Computed values

Crystal, System, Method, Remark, Saddle-point energy relative to the neutral dangling bond and NH3 at infinite separation [eV]
"threefold-coordinated Ge atom with one dangling bond and three Ge neighbours, near the interface between SiO2 and Ge(001)", "0.7 Å into the Ge from interface 1, total charge 0, reaction: Ge• + NH3 → Ge-NH2 + H", HISS, "one path at one site in one model; the bonds that change differ from those named; the released atom ends up bonded, not free; more than one step, with one saddle converged; not checked against measurements", 1.93